Calculated properties

Formula & Space group & Case & Theory & Result \\
\hline
WVSiGe$_3$ & Amm2 & - & PBEsol & density of states within about 0.2 eV of the Fermi level 0.363 states/eV per atom; shear modulus (Hill average) 143.0 GPa; Young's modulus (Hill average) 338.7 GPa; Drude plasma energy (mean over directions) 3.750 eV; resistivity times mean free path, ρλ (mean over directions) 16.58 10⁻¹⁶ Ω m²; Poisson's ratio (Hill average) 0.184 \\
ZrGe2 & P6222 & - & PBEsol & density of states within about 0.2 eV of the Fermi level 0.420 states/eV per atom \\
MgRu$_2$B$_2$ & P4/mbm & - & AM05 & density of states within about 0.2 eV of the Fermi level 0.408 states/eV per atom \\
TaNbGe & Fmmm & uniaxially strained by +2% along [001], zero transverse strain & PBEsol & density of states within about 0.2 eV of the Fermi level 0.673 states/eV per atom; energy relative to the unstrained cell 7.002 meV/atom; uniaxial stress, positive in tension 6.516 GPa \\